Computed values

- PbAl2TiO6(001) (C2/c), 8.3 Å slab: vdW-DF-C09 (remark: doubtful: it includes the strain energy of another functional's geometry) surface energy σ 1.28 J/m²
- Mg3PtPd2 (P4/mmm): DFT-HSE06 formation enthalpy -0.91 eV atom⁻¹
- CaMg5Ga2 (Immm), substitutional germanium impurity at the gallium site, 1 in every 6 substituted: AM05 DOS near E_F (about ±0.4 eV) 0.384 states/eV per atom
- O3-NaCoO2 (R-3m), (11-20) surface, 5.8 Å film: LDA+U net spin moment 1.00 μB per atom
- Cr3Si-type V3Ni: SOGGA DOS near E_F (about ±0.4 eV) 1.317 states/eV per atom
- TaCu3 (P4/mmm), neutral missing copper atom (8-fold site), supercell of 32 atoms, under copper-rich conditions: rMS-RPBEl (remark: doubtful: it includes the strain energy of another functional's geometry) defect formation energy 1.03 eV
- Ti2Co2Pd(100) (P4/mbm), 10.1 Å slab: r2SCAN+rVV10 surface energy σ 2.59 J/m²
- Ga4BNP4(010) (Cm), 5.4 Å slab: DFT-PBEsol ionisation energy 5.42 eV
- CsRbK2Cl4 (P2/m), neutral missing potassium atom (site 2 of 2), 32 atoms/cell: DFT-r2SCAN total spin magnetic moment of the cell 1 μB, maximum site-projected spin moment 0.148 μB
- RuS, neutral S vacancy in a sheet, 36-atom cell: DFT-HSE06 work function Φ 5.13 eV
- pseudobrookite MgTi2O5, substitutional germanium impurity at the magnesium site, 1 in every 6 substituted: DFT-PBEsol substitution energy E_sub 4.48 eV
- MoAl5 (R-3c), substitutional silver impurity at the molybdenum site, Ag doping level: 25%: DFT-HSE06 DOS near E_F (about ±0.4 eV) 0.303 states/eV per atom